tetragonal ScZrTaO₆ (100) (P4₂nm, No. 102), 4.8 Å thick film by DFT (PBEsol) -> surface energy 1.1 J/m^2
orthorhombic AgCrTiS₄ (I2₁2₁2₁, No. 24) by hybrid DFT (HSE06) -> calculated largest energy gap near the Fermi level 0.602 eV, calculated E_gap (HOMO-LUMO) 0.602 eV, maximum local spin moment 2.917 μB